When the (010) surface plane of Nb5Ge in Cmmm (d_slab = 20.3 Å) is calculated with r2SCAN+SOC, the calculated electronic band gap is 0.00 eV. We ran r²SCAN on a neutral Au vacancy in Ni2AuSn2 in P3m1 (30-atom cell) and found that its average nearest-neighbor outward relaxation at the defect site is -0.075 Å and its displacement d_max of the most displaced host atom is 0.184 Å. When the (110) surface plane of ordered InSe0.5S0.5 in Pmn21 (d_slab = 3.8 Å) is calculated with HSE12, the calculated min. direct gap is 1.835 eV. We ran rVV10 on ordered Zr0.5Ti0.5I2 in Cm and found that its minimum optical phonon frequency ω_min at the Γ point (imaginary modes negative) is 62.24 cm-1.